Q: What does HSE06+D3 give for a nanosheet of ordered HfSe1.5Te0.5 (Pm) (2 layers)?
A: The electron affinity (EA) is 4.85 eV.

Task: estimate the DFT-HSE06 result for Sn substituting for C (next to 4 Nb) in ZrNb2Si2C5 (P3m1) (1 in 20).
Answer: electronic DOS in a window of about ±0.4 eV centered on the Fermi energy 0.192 states/eV per atom

Q: What does DFT-r2SCAN give for the (100) surface of Pd8Au2Te (C2/m) (6.9 Å film)?
A: The electron work function is 4.99 eV.

Task: estimate the r2SCANh result for the neutral Se vacancy (V_{Se}) (site 4 of 7) in HfSn3SSe7 (P3m1) (36-atom cell).
Answer: calculated max. energy gap near E_F 1.138 eV and calculated energy separation between the highest filled and lowest empty states 1.138 eV